{"compound": "SnGe₂SeTe₂", "space_group": "No. 156", "method": "DFT-HSE06", "calculated minimum direct band gap [eV]": 0.557}
{"compound": "GeSiO₄", "space_group": "No. 20", "method": "HSE06@PBE", "calculated minimum direct band gap [eV]": 6.125}
{"compound": "SnSSe", "space_group": "No. 8", "system": "sheet, 2 monolayers", "method": "HSE06@PBE", "calculated minimum direct band gap [eV]": 1.450}
{"compound": "arsenic triiodide (AsI₃)", "space_group": "No. 162", "system": "sheet, 4 monolayers", "method": "HSE06+D3(BJ)", "calculated minimum direct band gap [eV]": 2.693}
{"compound": "AlInO₃", "space_group": "No. 161", "system": "(112̄0) surface plane, film 5.2 angstroms in thickness", "method": "DFT-HSE06", "calculated minimum direct band gap [eV]": 2.894}
{"compound": "ZnMg₂O₃", "space_group": "No. 12", "system": "(100) surface plane, film 19.2 angstroms in thickness", "method": "HSE06@PBE", "calculated minimum direct band gap [eV]": 4.269}
{"compound": "GeBiSbS4", "space_group": "R3m", "method": "rev-vdW-DF2", "calculated minimum direct band gap [eV]": 0.504}
{"compound": "2H-NbLiS₂", "method": "DFT-PBEsol", "calculated minimum direct band gap [eV]": 1.559}
{"compound": "ScSbSe₂Te", "space_group": "No. 160", "method": "DFT-HSE06", "calculated minimum direct band gap [eV]": 0.755}
{"compound": "tetragonal scheelite bismuth vanadate", "method": "DFT-PBEsol", "calculated minimum direct band gap [eV]": 2.218}
{"compound": "MoSTe", "space_group": "Cm", "system": "sheet, 2 layers", "method": "DFT (LDA)", "calculated minimum direct band gap [eV]": 1.097}
{"compound": "Pb₅SeTe₄", "space_group": "No. 166", "system": "(112̄0) surface plane, film 9.0 angstroms in thickness", "method": "HSEsol", "calculated minimum direct band gap [eV]": 1.436}